the gas-phase reaction AuMe(SMe2) → AuMe + Me2S was studied in PBE0-D3(BJ), where its Au-S distance to the leaving ligand in the reactant equals 2.339 Å, its total Wiberg-Mayer bond order to the leaving ligand equals 0.34, its relaxed force constant of the bond that breaks equals 125 N/m, its Bader charge on the leaving ligand in the reactant equals 0.22 e and its electronic dissociation energy to unrelaxed fragments equals 142 kJ/mol.